Simulation summary

r2SCAN+U run on Sr2ZnFeO6 (Fm-3m) finished: bulk modulus = 138 GPa
DFT-r2SCAN run on Tm2ReC2 (Pnma) finished: bulk modulus = 140 GPa
DFT-r2SCAN run on HfPd5As (P4/mmm) finished: bulk modulus = 169 GPa
r2SCAN+U run on Ga2AlVO6 (C2/c) finished: bulk modulus = 197 GPa
DFT-r2SCAN run on Ni5Ge (C2/m) finished: bulk modulus = 211 GPa
DFT-r2SCAN run on Sr6SnO8 (Fm-3m) finished: bulk modulus = 92 GPa
r2SCAN+rVV10 run on K4ZnP2 (R-3m) finished: bulk modulus = 20 GPa
DFT-r2SCAN run on CaZrPt2 (P4/mmm) finished: bulk modulus = 102 GPa
DFT-r2SCAN run on Sr2ZnRhO6 (I4/m) finished: bulk modulus = 146 GPa
DFT-r2SCAN run on HfV3B4 (Pmm2) finished: bulk modulus = 251 GPa
DFT-r2SCAN run on V2RuC (R-3m) finished: bulk modulus = 273 GPa
DFT-r2SCAN run on Mn2Pd9Sn (P4/mmm) finished: bulk modulus = 163 GPa
DFT-r2SCAN run on epsilon-Ag3Sn (Pmmn) finished: bulk modulus = 90 GPa
DFT-r2SCAN run on SrAuAl (P2_13) finished: bulk modulus = 55 GPa
DFT-r2SCAN run on LuAuAl (P-62m) finished: bulk modulus = 111 GPa
DFT-r2SCAN run on Pt2NiGa (P4/mmm) finished: bulk modulus = 223 GPa
DFT-r2SCAN run on Fe2Pt9In (P4/mmm) finished: bulk modulus = 237 GPa
DFT-r2SCAN run on U2Ti3Si4 (P2_1/c) finished: bulk modulus = 102 GPa
DFT-r2SCAN run on Ba5Al (C2/m) finished: bulk modulus = 10 GPa
DFT-r2SCAN run on Ta3Cr3C (Fd-3m) finished: bulk modulus = 273 GPa
DFT-r2SCAN run on ScVAs (Pnma) finished: bulk modulus = 116 GPa
DFT-r2SCAN run on SrMg7Ag5 (Imm2) finished: bulk modulus = 55 GPa
DFT-r2SCAN run on Mn5Co4Ru (P4/mmm) finished: bulk modulus = 200 GPa
r2SCAN+rVV10 run on LaSbAs2 (Cm) finished: bulk modulus = 62 GPa
DFT-r2SCAN run on SrIrSbO6 (P-31c) finished: bulk modulus = 102 GPa
DFT-r2SCAN run on Sr2PtAuAl4 (Amm2) finished: bulk modulus = 61 GPa
DFT-r2SCAN run on Ni2RhSb (P4/mmm) finished: bulk modulus = 201 GPa
r2SCAN+rVV10 run on CaInSe2 (P4/mmm) finished: bulk modulus = 56 GPa
r2SCAN+rVV10 run on C26H32N2O8 (P-1) finished: bulk modulus = 13 GPa
DFT-r2SCAN run on CaRu2Zn2B (P4/mmm) finished: bulk modulus = 121 GPa
r2SCAN+rVV10 run on Y4CP (C2/c) finished: bulk modulus = 61 GPa
DFT-r2SCAN run on HfMnAl2 (Cmcm) finished: bulk modulus = 117 GPa